DFT results

Within r²SCAN+rVV10, one Na atom on free-standing graphene with a six-atom hole (one ring) whose 6 rim atoms each carry one H (at the transition state for passing through) (remark: the spin state depends on the k-mesh) is found to have a Hirshfeld spin population of Na, N↑ − N↓ of 0.00 Bohr magnetons and a total spin moment M_tot of 0 Bohr magnetons. isolated Na atom on a suspended pristine 1H-MoSe₂ monolayer (at its adsorption site) was studied in r²SCAN+rVV10 (remark: the spin state depends on the k-mesh), where its Hirshfeld spin population of Na, N↑ − N↓ equals 0.00 Bohr magnetons and its total spin moment M_tot equals 1 Bohr magnetons.